Task: estimate the r2SCAN+rVV10 result for Nb$_2$O$_5$(111) [C2/c] grown on SiO$_2$(110) [I$\bar{4}$2d].
Answer: shortest distance across the interface 1.65 angstrom

Q: What does r2SCAN+rVV10 give for ZrC(100) [Fm$\bar{3}$m] grown on InSe(0001) [R3m]?
A: The shortest distance across the interface is 3.00 angstrom and the interface dipole potential is -0.12 eV.